the aqueous cleavage of the Si-O bond of Si(CH3)(OH)2-OSi(OH)3 (a cluster model of a low-k organosilicate) by H3PO4 with H3O⁺, 3 further explicit waters, etchant at 1 mol/L, its parts already together, associative path; ωB97M-V/SMD//B3LYP-D4 (remark: this method missed its lab check; the change with temperature is unreliable); largest free energy barrier at 80 °C measured from the reactants or any preceding minimum 90.5 kJ mol⁻¹; log10 of the pseudo-first-order Eyring rate constant per bond in s⁻¹ at 80 °C and 1 mol/L preassociated etchant -0.5; largest free energy barrier at 160 °C measured from the reactants or any preceding minimum 107.9 kJ mol⁻¹; log10 of the pseudo-first-order Eyring rate constant per bond in s⁻¹ at 160 °C and 1 mol/L preassociated etchant -0.1
Si-Si bond of the silicon native-oxide cluster model SiH(OSiH3)(SiH3)-SiH3 undergoing oxidation by H2O2 plus NH3 in aqueous solution, microsolvated by 3 additional waters, 1 M etchant with its components preassociated, oxidation via a stepwise route; ωB97M-V/SMD//B3LYP-D4 (remark: this method missed its lab check; the change with temperature is unreliable); largest free energy barrier at 80 °C measured from the reactants or any preceding minimum 59.5 kJ mol⁻¹; log10 of the pseudo-first-order Eyring rate constant per bond in s⁻¹ at 80 °C and 1 mol/L preassociated etchant 4.1